PBEsol gives the band of the O-H stretch of hydrogen-bonded OH bonded to Hf and Si (one mode per cell) at the reacting site after the step O-H* + HfI4 → O-HfI3* + HI on α-cristobalite SiO2(101) with a single-silanol density of 4.9 nm⁻² (A_cell = 1.6 nm²) (remark: such values missed their lab check in r2SCAN+rVV10; the product may have lower forms) a harmonic frequency of 3183 1/cm.

HSE06 gives interstitial oxygen close to the interface of amorphous Al2O3 with the (001) face of In2O3 in the bixbyite structure (0.0 Å into the amorphous Al2O3 from interface 2, bonded to 2 Al + 1 O at charge +2, bonded to 4 In at charge -2) (remark: one site in one model; not converged with the cell's size; this method missed its lab check; includes rebonding) a ΔQ (+2/0) of 11.7 amu^½ Å.

r²SCAN gives the Ge-O pair (Ge_Al–O_i) in alpha-Al2O3 [R-3c, no. 167] (most favourable atomic arrangement for each defect charge) (remark: not checked against measurements) a lowest principal value of the elastic dipole tensor for q = -1, EF = E_VBM (positive = expansive) of 6.7 eV, an intermediate principal double-force moment of the defect (elastic dipole, positive = expansive), charge -1, Fermi level at the top of the valence band of 21.5 eV and an elastic dipole tensor, max. principal value (q = -1, EF at VBM, > 0 for expansion) of 24.0 eV.

RPBE//r2SCAN+rVV10 predicts that the reaction Be (adatom) + Ga (top layer) → Be (top layer) + Ga (adatom) (incorporation of an adatom) on bare GaP(110) (lateral cell size 1.25 nm²) (remark: not checked against measurements) has an energy of incorporation, negative if favored of -1.33 eV.

r2SCAN+rVV10 gives a C atom (bonded to 2 H and 2 C; C-C 1.52 to 1.53 Å) of intact adsorbed BuPO3H2 on clean (110) surface of molybdenum (coverage 0.65 × 10¹⁴ cm⁻²) a d(C–H) of 1.10 Å and a vertical distance above the highest heavy atom of the adsorbate-free surface of 3.6 Å.

ωB97M-V/C-PCM//B3LYP-D4 predicts that the aqueous cleavage of the Ge-Si bond of GeH(OH)2-SiH3 (a cluster model of SiGe) by water (helped by H3PO4) (3 further explicit waters, etchant at 1 mol/L, direct path with no adduct) (remark: this method missed its lab check; ωB97M-V's barriers for Ge and SiGe are far above those from measured etch rates) has a largest free energy barrier at 25 °C measured from the reactants or any preceding minimum of 180.3 kJ/mol and a log10 of the reaction rate per bond in 1/s from the Eyring equation at 25 °C with 1 M etchant of -18.8.

HSE06 predicts that Sc on Hf's site next to W on Hf's site in monoclinic HfO2 [P21/c] (charge +2, spin 1/2, about C1 symmetry, nucleus: O with 3 Hf at 2.04 to 2.18 Å, 2.74 Å from the atom with the most spin) has a ¹⁷O principal hyperfine coupling constant (smallest in magnitude) of -0.23 MHz, a principal component of A(¹⁷O) with the second-largest magnitude of -0.67 MHz, a ¹⁷O A-tensor eigenvalue of largest magnitude of -27.1 MHz and a core spin-polarisation contribution to A_iso(¹⁷O) of 7.43 MHz.

HSE06 + one-dimensional multiphonon theory gives the Cu-vacancy pair (CuZn–VO) in wurtzite ZnO (total magnetic moment 1 μB for q = +2 and 0 μB for q = +1) (remark: from an extrapolated curve; such values missed their lab check badly, and real capture can be far faster) a hole capture cross section by direct multiphonon emission at 300 K for the defect in charge state +1 of 1.8e-20 cm², a hole capture cross section by direct multiphonon emission at 150 K for the defect in charge state +1 of 6.4e-22 cm², a hole capture cross section by direct multiphonon emission at 450 K for the defect in charge state +1 of 1.2e-19 cm², a hole capture coefficient Cp at 300 K by direct multiphonon capture, initial charge state +1 of 1.6e-13 cm³/s and a thermal activation energy of σp near 300 K, hole capture by the defect in charge state +1 of 0.12 eV.

TASK on r2SCAN geometries predicts that heavily doped β-Ga2O3 (C2/m) in which Ta occupies 2.5% of the Ga positions (N_Ta = 9.5×10²⁰ cm⁻³) (neutral impurity under periodic boundary conditions, site surrounded by 6 O, site-symmetry group m (Cs), cell held at the undoped r2SCAN lattice, without spin-orbit coupling) (remark: not checked against measurements) has a Ta-projected weight of the conduction-band edge of 3.5 % and an Ec(minority spin) − Ec(majority spin) of -0.011 eV.

r²SCAN gives an O atom (bonded to 2 In and 1 Ga; 2.91 Å from the defect) at interstitial H (charge -1; as a hydroxyl; nearest metals In at 2.6 Å, In at 2.7 Å, Ga at 2.7 Å, In at 2.8 Å and In at 3.0 Å) in amorphous In-Ga-Zn oxide (In:Ga:Zn = 2:1:2) (remark: not checked against measurements; a learned potential made the glass; it may ionize in a larger cell; metals trap two of the electrons, and in HSE06 such forms are almost never as stable as charge +1; includes a lasting rearrangement of the glass; without the cell's charged background, about 0.2 eV higher per unit of positive charge; with the core hole its sign may differ) an O 1s binding energy shift without final-state effects, relative to the O average in the defect-free film of 0.00 eV and a defect-induced initial-state shift in the O 1s binding energy of the same atom of 0.40 eV.

RPBE on r2SCAN+rVV10 geometries gives one Nb atom on a perfect, vacancy-free 1T-PtS2 ML sheet (freestanding) (remark: the same calculation in r2SCAN+rVV10 missed its lab check) a transition-state energy for penetration relative to the free atom of -3.75 eV.

PBEsol on HSE06 geometries predicts that the Be-Mg pair (BeAl–MgAl) in w-AlN (charge 0, spin 1, about C1 symmetry, nucleus: Al with 4 N at 1.87 to 1.92 Å, 3.79 Å from the atom with the most spin) (remark: the isotropic part lacks core polarization) has a ²⁷Al isotropic hyperfine coupling constant of -10.5 MHz and a ²⁷Al anisotropic hyperfine constant b (A∥ = a + 2b) of 0.78 MHz.

r2SCAN+rVV10 predicts that an F atom (bonded to W; one of 6 alike) of intact adsorbed WF6 on bare GaAs(110) (coverage 0.74 per nm²) has a d(F–W) of 1.94 Å and a vertical distance above the highest heavy atom of the adsorbate-free surface of 0.8 Å.

LDA gives the polar Pca2₁ phase of HfO2 with 12.5 cat.% Y and compensating vacancies on 3.12% of O sites ((111) layer under equibiaxial strain of 0%, one Hf28Y4O62 special quasi-random cell, domain-wall-free switching with interchange of spacer and polar sublayers) (remark: the same calculation in r2SCAN+rVV10 missed its lab check; real films switch at far lower fields) an intrinsic switching field from the maximum slope of the energy path, forward of 7.7 MV/cm and an Ec,int from the path's maximum slope, backward direction of 2.3 MV/cm.

r2SCAN ΔSCF on r2SCAN+rVV10 geometries predicts that an N atom (bonded to 3 Si, and to Zr of the surface) of intact adsorbed trisilylamine on bare (-111) surface of monoclinic ZrO2 (coverage 0.75 × 10¹⁴ cm⁻²) (remark: not checked against measurements; at best metastable, as a reacted form is lower) has a ΔEB(N 1s) relative to N bound to 3 Si in SiH3(NSi2H6)(g) of -1.48 eV, an initial-state contribution to the N 1s core-level shift relative to N bonded to 3 Si in gas-phase SiH3(NSi2H6) of 0.09 eV and a N 1s BE shift due to final-state effects, referenced to N with 3 bonded Si neighbors in SiH3(NSi2H6) vapor of -1.57 eV.

PBEsol on HSE06 geometries gives a Si dangling bond (backed by two Ge and one O) with added S (charge -1; 0.9 Å into the amorphous SiO2 from the Si0.75Ge0.25/SiO2 interface at the channel's lower face; nearest its centre are S at 1.0 Å, Si at 1.0 Å and O at 2.2 Å) in a stack of HfO2/SiO2 on strained Si0.75Ge0.25(001) lattice-matched in plane to Si (remark: atoms' shifts narrowly missed their lab check; one small model of the interface; the alloy is an ordered stand-in) a defect-induced initial-state Si 2p CLS of a single atom at 1.0 Å from the centre of the defect of -0.19 eV, a defect-induced initial-state O 1s CLS of a single atom at 2.2 Å from the centre of the defect of -0.44 eV, a defect-induced Ge 2p BE shift without final-state effects (mean of 2 atoms 3.1 Å from the defect center) of -0.28 eV, a defect-induced initial-state O 1s CLS of a single atom at 3.4 Å from the centre of the defect of -0.17 eV, a defect-induced O 1s BE shift without final-state effects (mean of 2 atoms 3.8 Å from the defect center) of -0.30 eV and a defect-induced initial-state Si 2p CLS of a single atom at 3.8 Å from the centre of the defect of -0.27 eV.